| formula | symmetry | system | method | result |
|---|---|---|---|---|
| Zn4CuCa2Si3 | C222 | - | r2SCAN meta-GGA | electronic density of states near the Fermi level (within about 0.4 eV) 0.255 states/eV per atom |
| TiMnFe4 | F-43m | Sc substituting for Ti, 1 in 4 | DFT (PBEsol) | electronic density of states near the Fermi level (within about 0.4 eV) 0.980 states/eV per atom; spin polarization around the Fermi energy 19.13 %; total spin magnetic moment of the cell 38.49 μB; largest local magnetic moment (spin contribution) 3.235 μB |
| Ti2NbSi3C6 | P3m1 | Nb_Si^0 (site 1 of 3), 48 atoms/cell | r2SCAN meta-GGA | electronic density of states near the Fermi level (within about 0.4 eV) 0.281 states/eV per atom |
| Al3GaCu4Y2 | C222 | Si_Al (4-fold site), 1-in-9 replacement | DFT (PBEsol) | electronic density of states near the Fermi level (within about 0.4 eV) 0.467 states/eV per atom |